Calculated properties

(1Ge + 1P + 3H)/Si(001) in geometry 824159 by r2SCAN meta-GGA -> energy relative to the initial configuration -2.97 eV